Calculated properties

compound & symmetry & case & functional & remark & result \\
\hline
Co & P6$_3$/mmc & (0001) cleavage with Cr replacing Co atoms at the fracture plane, chromium sheet concentration 4.78/nm², equivalent to 1 in every 4 primitive planar cells, neutral supercell, split at an interlayer distance of 1.98 Å & PBEsol & - & largest magnetic moment on any atom after rigid separation by 0.25 Å 1.79 μB; largest magnetic moment on any atom after rigid separation by 0.45 Å 1.92 μB; largest magnetic moment on any atom after rigid separation by 0.55 Å 1.97 μB; largest magnetic moment on any atom after rigid separation by 0.65 Å 2.02 μB; largest magnetic moment on any atom after rigid separation by 0.9 Å 2.10 μB; largest magnetic moment on any atom after rigid separation by 1.4 Å 2.18 μB \\
HfSi2 & Cmcm & free-standing 0.58 nm diameter [100] nanowire, 6 atoms per repeat, as Hf2Si4 & r²SCAN & magnetic here, unlike the bulk, perhaps spuriously; another spin state competes & maximum atomic magnetic moment 0.16 μB; minimum local magnetic moment (negative if antiparallel to the largest) 0.01 μB; Σμ_i over all atoms in the 6-atom cell 0.46 μB \\
TiAl & P4/mmm & freestanding nanowire (growth direction [100], diameter 1.28 nm), Al$_{16}$Ti$_{16}$ repeat unit of 32 atoms, indices of the 4-atom cell & RPBE on rescaled r2SCAN geometries & - & maximum atomic magnetic moment 1.19 μB; minimum local magnetic moment (negative if antiparallel to the largest) -0.97 μB; Σμ_i over all atoms in the 32-atom cell 0.46 μB \\
Nb$_3$Al & Pm$\bar{3}$n & freestanding nanowire (growth direction [110], diameter 0.46 nm), 7 atoms per unit cell, composition Al$_2$Nb$_5$ & RPBE on rescaled r2SCAN geometries & - & maximum atomic magnetic moment 1.43 μB; minimum local magnetic moment (negative if antiparallel to the largest) -0.10 μB; Σμ_i over all atoms in the 7-atom cell 1.84 μB \\
NbAs & I4$_1$md & free-standing (112) slab, 0.68 nm thick,, thickness: 6 atomic layers, termination: asymmetric (Nb on top), adsorbate: H (ordered, top side only), coverage: 3.2 atoms/nm² & RPBE on rescaled r2SCAN geometries & functionals differ widely on its moments & maximum atomic magnetic moment 0.68 μB; minimum local magnetic moment (negative if antiparallel to the largest) -0.02 μB; Σμ_i over all atoms in the 13-atom cell 2.16 μB \\
SiC & P6$_3$mc & cleavage fracture on (10$\bar{1}$4) planes, 4H polytype, cleaved between atomic layers 0.16 Å apart, giving one Si-terminated and one C-terminated surface & r²SCAN & - & largest magnetic moment on any atom after rigid separation by 1.05 Å 0.35 μB; largest magnetic moment on any atom after rigid separation by 1.4 Å 0.54 μB; largest magnetic moment on any atom after rigid separation by 1.9 Å 0.72 μB; largest magnetic moment on any atom after rigid separation by 2.6 Å 0.83 μB; largest magnetic moment on any atom after rigid separation by 3.6 Å 0.85 μB \\
Mo & Im$\bar{3}$m & (100) cleavage with B occupying interstitial sites on the fracture plane, boron sheet concentration 2.52/nm², equivalent to 1 in every 4 primitive planar cells, neutral supercell, split at an interlayer distance of 1.58 Å & r²SCAN & r2SCAN probably overstates the clean faces' magnetism & largest magnetic moment on any atom after rigid separation by 1.4 Å 0.50 μB; largest magnetic moment on any atom after rigid separation by 2.2 Å 0.78 μB; max. atomic magnetic moment (rigid cleavage, fully separated) 0.78 μB \\
OsSi & Pm-3m & free-standing 0.21 nm thick (110) film, 1 atomic layer & PBEsol on rescaled r2SCAN geometries & - & maximum atomic magnetic moment 0.64 μB; minimum local magnetic moment (negative if antiparallel to the largest) -0.02 μB; Σμ_i over all atoms in the 2-atom cell 0.62 μB \\
TaN & P-6m2 & cleavage through a sheet of V on Ta sites in the (10-10) plane, WC-type structure, 2.95 V per nm² or 1 per 4 primitive cells of the plane, neutral cell, cut between atomic planes 1.70 Å apart, with N outermost on one side and Ta on the other & r²SCAN & r2SCAN probably overstates the clean faces' magnetism & largest magnetic moment on any atom after rigid separation by 0.65 Å 0.56 μB; largest magnetic moment on any atom after rigid separation by 0.9 Å 1.53 μB; largest magnetic moment on any atom after rigid separation by 1.4 Å 1.87 μB; largest magnetic moment on any atom after rigid separation by 2.2 Å 1.94 μB; max. atomic magnetic moment (rigid cleavage, fully separated) 1.89 μB \\
Ni & Fm-3m & free-standing 0.73 nm thick (110) film, 6 atomic layers & r2SCAN on rescaled PBEsol geometries & - & maximum atomic magnetic moment 0.86 μB; minimum local magnetic moment (negative if antiparallel to the largest) 0.67 μB; Σμ_i over all atoms in the 6-atom cell 4.48 μB \\
HfN & Fm$\bar{3}$m & freestanding nanowire (growth direction [110], diameter 1.28 nm), 36 atoms per unit cell, composition Hf$_{18}$N$_{18}$ & RPBE on rescaled r2SCAN geometries & another spin state competes & maximum atomic magnetic moment 0.38 μB; minimum local magnetic moment (negative if antiparallel to the largest) -0.37 μB; Σμ_i over all atoms in the 36-atom cell 0.35 μB \\
Ru & P6$_3$/mmc & free-standing (11$\bar{2}$0) slab, 0.68 nm thick,, 5-atomic-layer slab, ordered O adsorption on the top side at a coverage of 5 × 10¹⁴ atoms/cm² & PBEsol on rescaled r2SCAN geometries & functionals differ widely on its moments & maximum atomic magnetic moment 0.00 μB \\